First-principles data

BEEF-vdW run on Hf₃ZrNi₂Ge₂Si₂ (Cm) (remark: doubtful: it includes the strain energy of another functional's geometry) finished: formation enthalpy = -0.77 eV/atom
rev-vdW-DF2 run on Hf₂Nb₂C₃(001) slab (C2/m), 5.3 Å film finished: density of electronic states g(E) within roughly 0.2 eV on either side of the Fermi level = 0.770 states/eV per atom
TASK run on W2Pt4Ni3 (C2/m) finished: density of electronic states g(E) within roughly 0.2 eV on either side of the Fermi level = 0.421 states/eV per atom
DFT-HSE06 run on Ba₇Au₂In₂ (C2/m), neutral point defect v_Ba (site 1 of 3), 33-atom cell, from the pure elements (remark: doubtful: it includes the strain energy of another functional's geometry) finished: E_form = 1.40 eV
DFT-r2SCAN run on CaScZnGa(110) slab (F4̄3m), 7.3 Å film finished: density of electronic states g(E) within roughly 0.2 eV on either side of the Fermi level = 0.573 states/eV per atom
HSE06+D3 run on CrS₂ (chromium disulfide) (R3m), 2D slab, 2 layers finished: VBM depth below vacuum = 6.23 eV
PET-OMat-S (machine-learned potential) run on Zr₃VCo₂ (Fmm2) (remark: doubtful: the cell and its end members may not have kept one structure) finished: excess enthalpy over a mechanical mixture of I4/mcm V₂Co and I4/mcm Zr₂Co = 81.07 meV per atom
DFT-r2SCAN run on Zr₄TiN₅(110) slab (I4/m), 20.1 Å film finished: work function = 2.25 eV
DFT-r2SCAN run on SrAuP (Immm) finished: lattice constant a = 4.336 Å, lattice parameter b = 7.533 Å, cell length c = 8.517 Å
r2SCAN+rVV10 run on PtTeCl2 (P-1), sheet, 1 layer finished: energy of cleavage = 0.32 J/m²
HSE06+D3(BJ) run on Sn₅S₈Se₂ (C2/m), 2D slab, 2 layers finished: EA = 5.01 eV
MS-PBEl run on RbBaHgBi (F-43m), (110) surface, 5.9 Å film finished: EA = 1.72 eV
DFT-r2SCAN run on Hf₂NbAl (Cmcm), neutral point defect Hfᵢ, 32-atom cell finished: largest displacement of a host atom = 1.876 Å
MS1 run on Ba2Mg3Al (R-3m), neutral Mg interstitial, 24-atom cell, from the pure elements (remark: doubtful: it includes the strain energy of another functional's geometry) finished: E_form = 0.57 eV
DFT-HSE06 run on In2GaP3 (R3), Pb substituting for In (site 2 of 2), 1 in 16 finished: calculated maximum gap around the Fermi energy = 1.149 eV, calculated electronic gap between occupied and empty levels = 0.000 eV
MS1 run on TiMnO₄ (Cccm) finished: highest spin moment of any atom = 2.696 μ_B
DFT-r2SCAN run on Au4Zn (R-3m), (10-11) surface, 10.0 Å film finished: work function = 4.80 eV
rev-vdW-DF2 run on Ti₂PtPdIn₂ (P6̄m2), point defect Pb_In (next to 3 Pd, 2 Pt and 6 Ti), 1 in 12 finished: density of electronic states g(E) within roughly 0.4 eV on either side of the Fermi level = 0.781 states/eV per atom
DFT-r2SCAN run on Ag₂GaBS₄ (C2) finished: volume = 18.7 Å^3/atom
SevenNet-0 (machine-learned potential) run on rocksaline MgWN₂ finished: volume = 9.9 Å^3/atom
DFT-PBEsol run on TaVPd₆ (P4/mmm), point defect Ti_V, 1 in 4 finished: density of electronic states g(E) within roughly 0.4 eV on either side of the Fermi level = 0.753 states/eV per atom, net μ_spin per cell = 7.827 μ_B, highest spin moment of any atom = 2.148 μ_B
DFT-r2SCAN run on Ir₅Co₄(110) slab (I4/mmm), 11.0 Å film (remark: not the ground state) finished: γ_surf = 2.74 J/m²
DFT-PBEsol run on PbO₂ (lead dioxide) (Pnnm) finished: lattice constant a = 4.983 Å, lattice parameter b = 5.006 Å, cell length c = 3.411 Å
DFT-PBEsol run on In2SiO5 (P-1), neutral O vacancy (site 9 of 10), 32-atom cell finished: calculated maximum gap around the Fermi energy = 2.073 eV, calculated electronic gap between occupied and empty levels = 2.073 eV